Simulation summary

Calculations on the (110) surface of Ti3NbFe2 [P4/mmm] (6.2 Å film) with HSE06 yield a density of electronic states g(E) within roughly 0.2 eV on either side of the Fermi level of 0.560 states/eV per atom.
Calculations on the (11-20) surface of RbCrF6 [R-3] (3.8 Å film) with rMS-RPBEl yield a net magnetic moment μ of 0.1 μB/atom.
With HISS+SOC, we obtain for a nanosheet of PbGeI₄ [C2/m, monoclinic] (1L nanosheet) a theoretical lowest direct band-gap energy E_dir of 3.066 eV.
Calculations on PdNi₂Sn₄(110) [C2/m, monoclinic] (t_film = 7.8 Å) with HSE06 (remark: doubtful: it includes the strain energy of another functional's geometry) yield a surface formation energy of 1.1 J/m^2.
With PET-OMat-S (machine-learned potential), we obtain for ZrIn₂Al [I4/mmm, tetragonal] a lowest zone-centre optic mode frequency (negative when imaginary) of 91.28 cm-1.
With r2SCAN+SOC, we obtain for the (11-20) surface of Ru5Pt [P-6m2] (8.1 Å film) an E_vac − EF of 4.6 eV.
With r2SCAN, we obtain for the (010) surface of Hf3P [Cmcm] (5.1 Å film) a ⟨dNN⟩ of 2.661 angstrom, a film thickness t from the outermost nuclear positions of 3.633 angstrom and a min. internuclear distance of 2.620 angstrom.
Calculations on the (10-10) surface of Li2NbF6 [P-31m] (12.8 Å film) with r2SCAN yield a density of electronic states g(E) within roughly 0.2 eV on either side of the Fermi level of 1.469 states/eV per atom.
Experimentally, undoped BaMoO4 (scheelite, I41/a) has an optical gap of 4.3 eV (powder, solid-state synthesis at 900 C, crystallite size 154 nm, UV-Vis absorption). With r2SCAN, we obtain for Pt at the Mo position (Pt_Mo) in scheelite-type barium molybdate(VI) [I4₁/a, tetragonal] (on 1 of 4 sublattice sites) a theoretical largest energy gap near the Fermi level of 1.387 eV and a theoretical ε(lowest unoccupied) − ε(highest occupied) of 1.387 eV.
Calculations on NbMo₂Al₈(100) [C2/m, monoclinic] (t_film = 13.6 Å) with r2SCAN+D3(BJ)-ATM+SOC yield an E_vac − EF of 3.9 eV.
With r2SCAN, we obtain for Mg₂Pt₄Pd₂B [I4/mmm, tetragonal] a density of electronic states g(E) within roughly 0.2 eV on either side of the Fermi level of 0.445 states/eV per atom.
Calculations on a neutral In vacancy in RhPdCuIn [F-43m] (32-atom cell, from the pure elements) with r2SCAN (remark: doubtful) yield a formation enthalpy of 3.7 eV.
Calculations on I at the Te position (I_Te) in Pd₂Te₃ [R3̄c, rhombohedral] (on 1 of 18 sublattice sites) with PBEsol yield a density of electronic states g(E) within roughly 0.4 eV on either side of the Fermi level of 0.531 states/eV per atom.
Calculations on a neutral Si antisite on the Sn site (Si_Sn) in SnGeSi [P3̄m1, trigonal] (supercell of 24 atoms) with r2SCAN yield an avg. 1NN radial relaxation around the defect (+ outward, − inward) of -0.164 angstrom and a largest displacement of a host atom of 0.211 angstrom.
With r2SCAN+rVV10, we obtain for Cr at the Si position (Cr_Si) in CuSiO₃ (copper(II) metasilicate) [Pmma, orthorhombic] (on 1 of 8 sublattice sites) (remark: not the ground state; doubtful) a maximum site-projected spin moment of 1.667 μB.
With MACE-MPA-0 (machine-learned potential), we obtain for La₂Zr₃Zn₂ [R3m, rhombohedral] an E_f of -0.1 eV/atom.
Calculations on a neutral Ar interstitial defect (Arᵢ) in MgZnGa [C2/m, monoclinic] (supercell size: 24 atoms, reference: pure elements) with HSE06 (remark: doubtful: it includes the strain energy of another functional's geometry) yield a formation enthalpy of 4.4 eV.
Calculations on the (10-10) surface of NiAs-type NbS [P63/mmc] (16.9 Å film) with PET-OMat-S (machine-learned potential) yield a surface formation energy of 0.8 J/m^2.
Calculations on a neutral Fe antisite on the Ta site (Fe_Ta) in Ba₂FeTaO₆ (barium iron tantalate) [Fm3̄m, cubic] (supercell size: 40 atoms, reference: pure elements) with MS-B86bl (remark: not the ground state; doubtful: it includes the strain energy of another functional's geometry) yield a formation enthalpy of 6.7 eV.
With r2SCAN+rVV10, we obtain for Sn substituting for V in MgV2O4 [I41/amd] (1 in 8) (remark: not the ground state) a density of electronic states g(E) within roughly 0.4 eV on either side of the Fermi level of 0.311 states/eV per atom, a DOS spin polarization near EF of 99.92 %, a net spin magnetic moment per cell of 15 μB and a maximum site-projected spin moment of 1.842 μB.
Calculations on Ru₄Rh₅ [I4/mmm, tetragonal] with HSE06 yield a density of electronic states g(E) within roughly 0.4 eV on either side of the Fermi level of 0.719 states/eV per atom.
Calculations on Cu at the Ni position (Cu_Ni) in PdNiF₆ [R3̄, rhombohedral] (on 1 of 4 sublattice sites) with PBEsol yield a net spin magnetic moment per cell of 7 μB and a maximum site-projected spin moment of 1.558 μB.
With optB88-vdW, we obtain for MgLu₂Ge₂(100) [P4/mbm, tetragonal] (t_film = 7.1 Å) (remark: doubtful) a density of electronic states g(E) within roughly 0.2 eV on either side of the Fermi level of 0.401 states/eV per atom.
Calculations on MoRh₄(110) [I4/m, tetragonal] (t_film = 4.3 Å) with r2SCAN yield an E_vac − EF of 4.5 eV.
With HSE06, we obtain for Hg at the In position (Hg_In) (site 2 of 4) in In₇AsSb₆ [I4̄m2, tetragonal] (on 1 of 14 sublattice sites) a theoretical ε(lowest unoccupied) − ε(highest occupied) of 0.000 eV.
With PBEsol, we obtain for NbCrTe₅(010) [P2₁/m, monoclinic] (t_film = 5.7 Å) a conduction band minimum below the vacuum level of 4.4 eV.
Calculations on SrHOI(112̄0) [P6₃mc, hexagonal] (t_film = 6.3 Å) with HISS yield a conduction band minimum below the vacuum level of 1.7 eV.
Calculations on Hg₃Se₂Te [Cc, monoclinic] with PET-OMAD-S+D3(BJ) (machine-learned potential) yield an E_f of -0.1 eV/atom.
With PET-OMAD-S (machine-learned potential), we obtain for Sr4Zn2N2AsP [Pm] a mean atomic volume of 22 Å^3/atom.
With HSE06, we obtain for Nb₂MoGa₂ [P4/mbm, tetragonal] (remark: doubtful: it includes the strain energy of another functional's geometry) an E_f of -0.3 eV/atom.
With WC, we obtain for the (100) surface of MgLaCuGa2 [I-4m2] (8.5 Å film) a density of electronic states g(E) within roughly 0.2 eV on either side of the Fermi level of 0.469 states/eV per atom.
Calculations on Ti₅Ru [P6₃/mmc, hexagonal] with PET-OMat-S (machine-learned potential) yield an E_f of -0.2 eV/atom.